Calculated properties

## amorphous In-Zn oxide (In:Zn = 2:1), In atom (bonded to 6 O; 3.88 Å from the defect) at interstitial H (charge -1; as H on metal; nearest metals Zn at 1.6 Å, Zn at 1.7 Å, In at 2.9 Å, In at 3.3 Å and Zn at 3.6 Å)
LAK on r2SCAN geometries results
remark: such values missed their lab check, which had only other elements; a learned potential made the glass; usually not the lowest form at this charge; includes a lasting rearrangement of the glass
indium-115 quadrupolar coupling C_Q: 110 MHz

## amorphous indium-gallium oxide (1:1 In:Ga), In atom (bonded to 5 O; to 6 O without the defect; 1.93 Å from the defect) at an O vacancy with one H 2.6 Å away (charge -1; as H on metal; the missing O was bonded to 2 In and 1 Ga; the metals nearest to the vacant site are Ga at 1.6 Å, In at 1.9 Å, In at 2.0 Å, Ga at 3.6 Å and In at 3.7 Å)
LAK on r2SCAN geometries results
remark: such values missed their lab check, which had only other elements; a learned potential made the glass; metals trap two of the electrons, and in HSE06 such forms are almost never as stable as charge +1
indium-115 quadrupolar coupling C_Q: -115 MHz

## a-In–Ga–Zn–O with cation ratio In:Ga:Zn = 10:1:1, In atom (bonded to 6 O at 2.08 to 2.60 Å), defect-free, quenched sample 6
LAK on r2SCAN geometries results
remark: such values missed their lab check, which had only other elements; a learned potential made the glass; the sign means little, as η is near 1
indium-115 quadrupolar coupling C_Q: -197 MHz

## amorphous indium-gallium oxide (3:1 In:Ga), In atom (bonded to 5 O; 3.11 Å from the defect) at an O vacancy (charge +2; the missing O was bonded to 3 In and 1 Ga; nearest metals Ga at 2.0 Å, In at 2.3 Å, In at 2.7 Å, In at 2.8 Å and In at 3.1 Å)
HSE06 on r2SCAN geometries results
remark: such values missed their lab check, which had only other elements; a learned potential made the glass
indium-115 quadrupolar coupling C_Q: 275 MHz

## amorphous In-Ga-Zn oxide (In:Ga:Zn = 3:2:1), In atom (bonded to 5 O; 3.64 Å from the defect) at an O vacancy holding one H (charge +1; as H on metal; the missing O was bonded to 1 In, 1 Ga and 1 Zn; nearest metals Ga at 1.8 Å, Zn at 1.9 Å, In at 2.3 Å, Ga at 3.2 Å and Ga at 3.5 Å)
LAK on r2SCAN geometries results
remark: such values missed their lab check, which had only other elements; a learned potential made the glass; the sign means little, as η is near 1
indium-115 quadrupolar coupling C_Q: 144 MHz

## a-In–Ga–Zn–O with cation ratio In:Ga:Zn = 2:1:3, In atom (bonded to 6 O; 2.86 Å from the defect) at interstitial H (charge -1; as a hydroxyl; nearest metals In at 2.3 Å, In at 2.5 Å, Zn at 2.5 Å, Zn at 2.6 Å and Zn at 2.7 Å)
LAK on r2SCAN geometries results
remark: such values missed their lab check, which had only other elements; a learned potential made the glass; metals trap two of the electrons, and in HSE06 such forms are almost never as stable as charge +1
indium-115 quadrupolar coupling C_Q: 135 MHz

## amorphous indium-zinc oxide (5:1 In:Zn), In atom (bonded to 4 O and 1 H; to 5 O without the defect; 2.24 Å from the defect) at an O vacancy holding one H (charge +1; as H on metal; the missing O was bonded to 4 In; nearest metals In at 2.0 Å, In at 2.4 Å, In at 2.4 Å, In at 2.9 Å and In at 3.4 Å)
LAK on r2SCAN geometries results
remark: such values missed their lab check, which had only other elements; a learned potential made the glass; the sign means little, as η is near 1
indium-115 quadrupolar coupling C_Q: -249 MHz

## a-In–Ga–Zn–O with cation ratio In:Ga:Zn = 2:3:1, In atom (bonded to 4 O and 1 H; to 5 O without the defect; 1.93 Å from the defect) at an O vacancy holding two H (charge +2; as one H on metal and a hydroxyl; the missing O was bonded to 1 In and 2 Ga; nearest metals Ga at 1.9 Å, In at 1.9 Å, Ga at 3.1 Å, Ga at 3.2 Å and Ga at 3.6 Å)
LAK on r2SCAN geometries results
remark: such values missed their lab check, which had only other elements; a learned potential made the glass; includes a lasting rearrangement of the glass
indium-115 quadrupolar coupling C_Q: 217 MHz

## amorphous In-Zn oxide (In:Zn = 1:2), In atom (bonded to 5 O; to 6 O without the defect; 3.16 Å from the defect) at interstitial H (charge -1; as a hydroxyl; nearest metals Zn at 2.5 Å, Zn at 2.6 Å, Zn at 2.7 Å, Zn at 2.8 Å and Zn at 2.9 Å)
DFT-r2SCAN results
remark: such values missed their lab check, which had only other elements; a learned potential made the glass; it may ionize in a larger cell; metals trap two of the electrons, and in HSE06 such forms are almost never as stable as charge +1; includes a lasting rearrangement of the glass
indium-115 quadrupolar coupling C_Q: -201 MHz
electric field gradient asymmetry parameter: 0.44

## a-In–Ga–Zn–O with cation ratio In:Ga:Zn = 3:1:1, In atom (bonded to 5 O and 1 H; to 6 O without the defect; 2.17 Å from the defect) at an O vacancy holding one H (charge +1; as H on metal; the missing O was bonded to 2 In, 1 Ga and 1 Zn; nearest metals Ga at 1.7 Å, In at 2.2 Å, In at 2.3 Å, Zn at 2.7 Å and Ga at 3.2 Å)
HSE06 on r2SCAN geometries results
remark: such values missed their lab check, which had only other elements; a learned potential made the glass; includes a lasting rearrangement of the glass
indium-115 quadrupolar coupling C_Q: 245 MHz

## amorphous indium-gallium oxide (2:1 In:Ga), In atom (bonded to 6 O; 3.81 Å from the defect) at an O vacancy holding one H (charge +1; as H on metal; the missing O was bonded to 2 In and 1 Ga; nearest metals Ga at 1.9 Å, In at 2.3 Å, In at 2.6 Å, In at 3.2 Å and In at 3.4 Å)
DFT-r2SCAN results
remark: such values missed their lab check, which had only other elements; a learned potential made the glass
indium-115 quadrupolar coupling C_Q: 219 MHz
electric field gradient asymmetry parameter: 0.82

## glassy In2O3, In atom (bonded to 6 O; 3.76 Å from the defect) at interstitial H (charge -1; as H on metal; nearest metals In at 1.9 Å, In at 2.0 Å, In at 2.9 Å, In at 3.3 Å and In at 3.4 Å)
DFT-r2SCAN results
remark: such values missed their lab check, which had only other elements; a learned potential made the glass; the structure isn't a minimum in HSE06; usually not the lowest form at this charge
indium-115 quadrupolar coupling C_Q: -257 MHz
electric field gradient asymmetry parameter: 0.59

## amorphous In-Ga-Zn oxide (In:Ga:Zn = 2:1:2), In atom (bonded to 6 O; 3.72 Å from the defect) at interstitial H (charge -1; as a hydroxyl; nearest metals In at 2.7 Å, Zn at 2.7 Å, Zn at 2.7 Å, Ga at 2.9 Å and Zn at 3.0 Å)
DFT-r2SCAN results
remark: such values missed their lab check, which had only other elements; a learned potential made the glass; metals trap two of the electrons, and in HSE06 such forms are almost never as stable as charge +1; includes a lasting rearrangement of the glass; the sign means little, as η is near 1
indium-115 quadrupolar coupling C_Q: -276 MHz
electric field gradient asymmetry parameter: 0.95

## a-In–Ga–Zn–O with cation ratio In:Ga:Zn = 4:1:1, In atom (bonded to 6 O; 3.91 Å from the defect) at interstitial H (charge -1; as a hydroxyl; nearest metals Ga at 2.5 Å, Ga at 2.5 Å, In at 2.6 Å, In at 2.7 Å and In at 2.8 Å)
HSE06 on r2SCAN geometries results
remark: such values missed their lab check, which had only other elements; a learned potential made the glass; the structure isn't a minimum in HSE06; metals trap two of the electrons, and in HSE06 such forms are almost never as stable as charge +1
indium-115 quadrupolar coupling C_Q: -170 MHz

## amorphous In-Ga-Zn oxide (In:Ga:Zn = 1:4:1), In atom (bonded to 6 O; 3.90 Å from the defect) at interstitial H (charge -1; as H on metal; nearest metals Ga at 1.6 Å, Zn at 1.8 Å, Ga at 2.8 Å, Ga at 2.9 Å and Ga at 3.0 Å)
DFT-r2SCAN results
remark: such values missed their lab check, which had only other elements; a learned potential made the glass; usually not the lowest form at this charge
indium-115 quadrupolar coupling C_Q: 62 MHz
electric field gradient asymmetry parameter: 0.52

## a-In–Ga–Zn–O with cation ratio In:Ga:Zn = 5:1:6, In atom (with a share of the trapped electrons; neighbours O at 2.17, 2.17, 2.18 and 2.48 Å; nearest metal Zn at 2.59 Å; 2.36 Å from the defect) at an O vacancy holding one H (charge -1; as H on metal; the missing O was bonded to 2 In and 2 Zn; nearest metals Zn at 2.0 Å, In at 2.0 Å, Zn at 2.2 Å, In at 2.4 Å and Zn at 3.1 Å)
HSE06 on r2SCAN geometries results
remark: such values missed their lab check, which had only other elements; a learned potential made the glass; it may ionize in a larger cell; metals trap two of the electrons, and in HSE06 such forms are almost never as stable as charge +1
indium-115 quadrupolar coupling C_Q: -288 MHz
electric field gradient asymmetry parameter: 0.30

## a-In–Ga–Zn–O with cation ratio In:Ga:Zn = 1:1:2, In atom (bonded to 5 O; 2.66 Å from the defect) at interstitial H (charge +1; as a hydroxyl; nearest metals Ga at 2.5 Å, In at 2.7 Å, Zn at 2.7 Å, Zn at 2.7 Å and Zn at 2.9 Å)
LAK on r2SCAN geometries results
remark: such values missed their lab check, which had only other elements; a learned potential made the glass
indium-115 quadrupolar coupling C_Q: 244 MHz

## amorphous indium-gallium oxide (1:2 In:Ga), In atom (bonded to 5 O at 2.07 to 2.25 Å), defect-free, quenched sample 7
r2SCAN with semicore states results
remark: such values missed their lab check, which had only other elements; a learned potential made the glass
indium-115 quadrupolar coupling C_Q: -133 MHz